DFT results

compound  symmetry  system  functional  remark  result
VScO₃  P6₃/mmc  -  HSE06  -  net moment 0.4 μB per atom
Ca₂CoPtN  P4/mmm  -  RPA@r2SCAN  -  energy of formation -0.6 eV per atom
Cu₃AgTiTe₄  I222  -  GLLB-SC  -  mean electron mass 0.77 electron masses
Mn₅Pt  P6̄2m  keeping the Mn₅Ni lattice  r2SCAN  -  mean distance to the nearest neighbour 2.416 Å; mean distance from the Pt site to its 12 nearest neighbours 2.465 Å
Mg4CdHgCu2Se8  Pm  -  PBEsol  -  density of states within about 0.4 eV of the Fermi level 0.442 states/eV per atom
K₂NaAg₃C₆  C2/m  -  EV93  -  mean electron mass 0.55 electron masses
InCuFe2Te4  I-42m  -  r2SCAN  -  net moment 0.0 μB per atom
Li₂V₂Se₃S  P3m1  -  r2SCAN  -  bulk modulus 72 GPa
CoNiCu₃  Imm2  +1.8% [001]/[010] shear strain  PBEsol  -  calculated band gap 0.0 eV
LiNbIrAl  F4̄3m  -  PBEsol  without LO-TO splitting  top optical phonon 459 cm⁻¹
LaIn₂BiSe₄  P2/m  biaxial ε∥ = +1.2%, (010) plane  r2SCAN  -  median energy of the optical transitions 3.070 eV; energy relative to the unstrained cell 1.792 meV/atom; mean in-plane stress, positive in tension 0.804 GPa
Pd₂Si₅GeP₄  P1  -4.5% uniaxial strain parallel to [010]  PBEsol0  -  calculated smallest direct gap 1.981 eV
Sr₂AgAl  P2₁/m  -  HSE06  -  calculated band gap 0.0 eV
Ba₅V₅O₁₄  P3̄m1  at a pressure of 4 GPa  HSE06  doubtful  net moment 0.2 μB per atom
Ca₂GeSe₄  Cmmm  -  LDA  -  reflectance at 589 nm 20.88 %; refractive index at 589 nm 2.623; extinction coefficient at 589 nm 0.368; refractive index at 193 nm 1.439; extinction coefficient at 193 nm 2.300
Sc₃Ti₅P₈  R3̄m  -  PBEsol+DMFT  -  largest lasting moment of a d shell in the paramagnet 0.178 μB; largest instantaneous moment of a d shell 1.592 μB; mass enhancement of the quasiparticles 1.188
VZnCd₂Ga₃  C2/m  -  SevenNet-l3i5 (machine-learned potential)  -  volume 18 Å³ per atom
BaSrZn2Si2  P-6m2  -  PET-OMAD-S (machine-learned potential)  -  lowest optical phonon at the zone centre (negative if imaginary) 21.79 cm⁻¹
TiW₂Al₆  C222  at a pressure of 12 GPa  PBEsol+DMFT  -  largest lasting moment of a d shell in the paramagnet 0.327 μB; largest instantaneous moment of a d shell 1.676 μB; mass enhancement of the quasiparticles 1.110
RuAgCo  P3m1  -  PET-OMat-S (machine-learned potential)  -  volume 14 Å³ per atom
Nb₂Si₃C₅  I4̄m2  -  SCAN  -  density of states within about 0.2 eV of the Fermi level 0.235 states/eV per atom
YPd₄Cu₂In  R3̄m  -  WC  doubtful: it includes the strain energy of another functional's geometry  energy of formation -0.5 eV per atom
C₄H₁₀Br₂CuN₁₀  P1̄  at a pressure of 2 GPa  HSEsol  doubtful  mean electron mass 5.86 electron masses
Ti₇C₂N₅  C2/m  at a pressure of 4 GPa  LDA  -  density of states within about 0.4 eV of the Fermi level 0.350 states/eV per atom